compound & space group & case & theory & remark & result \\
\hline
HfZrO4 & Pc, monoclinic & gallium-on-hafnium substitution (Ga_Hf), polar orthorhombic phase, Hf and Zr in alternate (001) planes, charge -2, spin 1/2, about C1 symmetry, nucleus: O with 2 Zr at 2.11 to 2.17 Å, 1 Hf at 2.18 Å and 1 Ga at 2.28 Å, 2.28 Å from the atom with the most spin & PBEsol on HSE06 geometries & this charge is never the stable one & isotropic ¹⁷O hyperfine coupling a -73.1 MHz; axial ¹⁷O hyperfine coupling b (A∥ = a + 2b) -5.40 MHz; quadrupole coupling eQVzz/h of ¹⁷O 0.85 MHz; net spin on the atom (in its Voronoi cell) 0.056 electrons \\
amorphous Si44O66 cell representing SiOₓ at x = 1.5 & - & reaction Si-O + H2O → Si-OH + H-O of one molecule with one Si-O bond, lowest located in a site search for this bond type & r2SCAN+rVV10 & this method missed its lab check on reaction energies; the glass is a bond-switching model & reaction energy (from the free gas and the empty glass, negative if favourable) -0.45 eV \\
O-site N in amorphous Ga-Zn mixed oxide ([Ga]:[Zn] = 1:1) & - & O site originally coordinated by Ga (1.79 Å) and two Zn (1.90, 1.95 Å), EF at the CBM, referenced to ½N2 and ½O2 & DFT (r2SCAN) & a learned potential made the glass; not checked against measurements, and a related check on crystals missed; one site in one model & formation energy (charge -1) 3.89 eV \\
In2S3 monolayer (α-In2Se3 prototype) & - & -2% equibiaxial strain, relaxation seeded with a polar structure, top/bottom metal coordination 6/4 & HSE06 on r2SCAN+rVV10 geometries & not checked against measurements; another form is lower than the polar one & theoretical band gap 2.12 eV \\
sinoite (Si2N2O) & - & oxygen on the nitrogen site neighboring a fluorine-on-oxygen substitution (O_N–F_O), charge state 0 & DFT (r2SCAN) & - & Bader charge of O (one atom 4.3 Å from the defect's centre) -1.63 e; Bader charge of O (one atom 4.5 Å from the defect's centre) -1.63 e; Bader charge of N (one atom 4.7 Å from the defect's centre) -2.31 e; Bader charge of N (one atom 4.9 Å from the defect's centre) -2.31 e \\
InGaZnO4 in the amorphous state & - & Ga atom (with a share of the trapped electrons; neighbours O at 1.87, 1.88 and 1.93 Å; nearest metal In at 2.95 Å; 3.69 Å from the defect) at interstitial H (charge -1; as a hydroxyl; nearest metals Ga at 2.2 Å, Ga at 2.5 Å, Ga at 2.7 Å, Zn at 2.8 Å and In at 3.0 Å) & DFT (r2SCAN) & a learned potential made the glass; metals trap two of the electrons, and in HSE06 such forms are almost never as stable as charge +1; includes a lasting rearrangement of the glass & gain of s electrons in the atom's sphere (relative to the same atom without the defect) 0.06 \\
one ruthenium atom incorporated on the aluminum sublattice of CoAl at 4.1 Å below the Al/Co-terminated (110) face & - & - & rev-vdW-DF2 & magnetic, but relaxed without spin & height of Ru above the clean surface's top atoms -4.08 Å; displacement of Ru from the lattice site 0.05 Å; distance from Ru to the nearest Co 2.45 Å; distance from Ru to the nearest Al 2.79 Å; Bader charge of Ru -0.61 e; largest displacement of a host atom 0.06 Å \\
Si(001) with an overlayer of SiO2 & - & added F atom (bonded to 1 Si at 1.57 Å; 3.9 Å into the amorphous SiO2 from the interface) at an O dangling bond (backed by one Si) with F in place of the O (charge 0; 3.9 Å into the amorphous SiO2 from the interface) in a stack & PBEsol ΔSCF on HSE06 geometries & atoms' shifts narrowly missed their lab check; one small model of the interface & core-level F 1s binding energy (from the valence band maximum of Si, calibrated to one measured line) 686.90 eV \\
non-crystalline Al2O3 carrying 7.2 OH per nm² of surface & - & F atom (bonded to Xe, and to Al of the surface) of intact adsorbed XeF2, at a coverage of 0.90/nm² & r2SCAN ΔSCF on r2SCAN+rVV10 geometries & not checked against measurements; one small patch, and a learned potential made the glass; the surface is metastable, as it has a lower form; at best metastable, as a reacted form is lower; less sure, as electrons probably drifted into a level that the hole pulls down & core-level F 1s binding-energy shift (relative to F bonded to Xe in gaseous XeF2) -0.29 eV; final-state (screening) part of the F 1s shift (relative to F bonded to Xe in gaseous XeF2) -1.28 eV \\
amorphous ternary oxide containing gallium and zinc in a mole ratio of 1 to 5 & - & Ga atom (bonded to 4 O; 3.09 Å from the defect) at an O vacancy (charge +2; the missing O was bonded to 1 Ga and 2 Zn; nearest metals Zn at 2.3 Å, Zn at 2.6 Å, Zn at 2.7 Å, Zn at 2.7 Å and Ga at 3.1 Å) & DFT (r2SCAN) & not checked against measurements; a learned potential made the glass; includes a lasting rearrangement of the glass; without the cell's charged background, about 0.2 eV higher per unit of positive charge; with the core hole its sign may differ & initial-state Ga 1s binding-energy shift (relative to its element's mean in the defect-free film) 0.67 eV; initial-state Ga 1s binding-energy shift (relative to the same atom without the defect) 0.88 eV \\
LiPtGa2 & Fm-3m, cubic & - & DFT (r2SCAN) & not checked against measurements & share of the projected density of states at the Fermi level (Li s orbitals) 1 %; share of the projected density of states at the Fermi level (Li p orbitals) 1 %; share of the projected density of states at the Fermi level (Pt s orbitals) 2 %; share of the projected density of states at the Fermi level (Pt p orbitals) 4 %; share of the projected density of states at the Fermi level (Pt d orbitals) 18 %; share of the projected density of states at the Fermi level (Ga s orbitals) 10 % \\
β-Si3N4(0001) with surface group densities of 6.0 nm⁻² (OH) and 6.0 nm⁻² (NH) & - & reaction Ru(tmm)(CO)3 → Ru(tmm)(CO)2* + CO (Ru(tmm)(CO)3 = tricarbonyl(trimethylenemethane)ruthenium) at a full inhibitor layer of (dimethylamino)trimethylsilane (bound by SiMe3(NMe2) + H* → SiC3H9* + C2H7N; 2.0 per nm²), cell footprint 1.50 nm², gas pressure set to 10 Pa & transition-state theory on ωB97M-V//r2SCAN+rVV10 & not checked against measurements; a higher saddle may lie on the way; an unconfirmed saddle; the slab has a lower form; with estimated vibrations & Arrhenius activation energy of the reaction from the adsorbed state (250 °C) 2.57 eV; log10 of the rate constant of the reaction from the adsorbed state in s⁻¹ (250 °C) -11.2; log10 of the reverse rate constant in s⁻¹ (250 °C) 8.2; log10 of the reaction probability per collision (250 °C) -25.2 \\